{"compound": "Al at the Σ11 (332)[1-10] symmetric tilt grain boundary of fcc Cu", "system": "Γ = 1/1.20 atoms/nm²", "method": "r²SCAN", "remark": "not checked against measurements", "solute energy at the fracture surface, left in place after cleavage, relative to substitutional solution in bulk Cu (negative = segregates) [eV]": -0.16}